With vdW-DF2, we obtain for CaF6Ge [Fm-3m] (remark: doubtful) a reciprocal of the direction-averaged inverse hole effective mass of 4.594 m₀.
With PBEsol, we obtain for BaZn [Cmcm] an electron-phonon coupling parameter of 0.635 and an electron mean free path at 300 K of 3.416 nm.
With HISS+SOC, we obtain for ordered In0.75Al0.25As0.5Sb0.5 [P3m1] (at 6 GPa) a cell volume per atom of 27.2 Å^3/atom.
With PBEsol, we obtain for Ba3La3O9Y [R3] a reciprocal of the direction-averaged inverse hole effective mass of 1.532 m₀, an isotropic shear modulus μ (Hill approximation) of 33.37 GPa, a Young's modulus E in the Hill approximation of 89.99 GPa, a C11 of 150.3 GPa, a C12 of 83.79 GPa and a C13 of 62.33 GPa.
With LDA, we obtain for ZrTiSi [P4/nmm] (remark: doubtful: it includes the strain energy of another functional's geometry) an E − E(P-62m) of 14.84 meV/atom.
With PBEsol, we obtain for La2PdZnAs2O2 [P-4m2] (+0.8% uniaxial strain along [100]) a cell volume per atom of 18.1 Å^3/atom.
Calculations on Au3CaSc2 [P4/mmm] with PET-MAD-S 1.6 (machine-learned potential) yield a lowest zone-center optical phonon frequency (negative if imaginary) of 47.01 cm^-1.
With r2SCAN, we obtain for FeSi-type GaPd an electron-phonon coupling parameter of 0.271 and an electron mean free path at 300 K of 12.13 nm.
With PBEsol, we obtain for InAl4Sb5 [I-4] (remark: without LO-TO splitting) a highest Γ-point phonon frequency of 309 cm^-1.
With PBEsol, we obtain for Br5ClHfRb2 [I4mm] (remark: doubtful) an effective mass of electrons of 1.21 m₀.
Calculations on BiCO3 [R-3m] with HSE06+D3 yield a calculated lowest direct bandgap of 2.731 eV.
Calculations on BeS4Zn3 [P-43m] (+0.8% strain applied along the [001] axis) with LDA yield a cell volume per atom of 17.3 Å^3/atom.